{"formula": "non-crystalline InGaZnO4 formed by cooling at 270 kelvin per picosecond", "case": "H atom (neighbours Ga at 1.53 Å (which has 3 O); nearest O at 2.58 and 2.63 Å) at an O vacancy holding one H (charge +1; as H on metal; the missing O was bonded to 1 In and 3 Zn; nearest metals Zn at 1.9 Å, Zn at 2.3 Å, In at 2.6 Å, Zn at 2.9 Å and Ga at 3.2 Å)", "xc": "HSE06 on r2SCAN geometries", "remark": "such values missed their lab check, which had only other elements; a learned potential made the glass; includes a lasting rearrangement of the glass", "electric quadrupole coupling constant C_Q of the ²H nucleus [MHz]": 0.090, "asymmetry parameter η of the electric field gradient tensor": 0.01}